DFT results

Compound  Symmetry  Case  Method  Remark  Result
indium monophosphide (InP)  No. 216  substitutional O on the P site at the In core of the Lomer edge dislocation, Burgers vector 1/2⟨110⟩, line along ⟨110⟩, glide plane (001), core structure: 5/7 ring, one defect per 16.7 Å of line  r²SCAN  this method missed its lab check in Si; includes the potential of a charged line, which depends on the cell; the crystal between the cell's cores is strongly sheared  defect–dislocation interaction energy at defect charge q = +1, with attraction counted as positive 1.62 eV
carborundum (SiC)  No. 186  W_Si at the Si core of the basal-plane 90° Shockley partial dislocation, 4H polytype, Burgers vector 1/3⟨1-100⟩, line along ⟨11-20⟩, glide plane (0001), core structure: glide set, with the single-period reconstruction, one defect per 12.3 Å of line  r²SCAN  this method missed its lab check in Si  defect–dislocation interaction energy at E_F = E_g/2 above the VBM, attraction counted as positive, charge 0 at the core and +1 in bulk 1.20 eV; defect–dislocation interaction energy at defect charge q = +1, with attraction counted as positive 1.07 eV; defect–dislocation interaction energy at defect charge q = 0, with attraction counted as positive 1.23 eV
gallium monoarsenide (GaAs)  No. 216  sulfur on the arsenic sublattice at the As core of a vacancy-type Frank partial, partial with b = 1/3⟨111⟩ bounding a (111) stacking fault, ξ ∥ ⟨110⟩, lowest-energy core of those found, 1 defect per 16.0 Å of line length  r²SCAN  this method missed its lab check in Si; the clean core has a lower form, which was corrected for; includes the potential of a charged line, which depends on the cell  defect–dislocation binding energy at E_F = E_V + 0.09 eV, positive for attraction 0.84 eV; defect–dislocation binding energy at E_F = E_V + 0.85 eV, positive for attraction 1.21 eV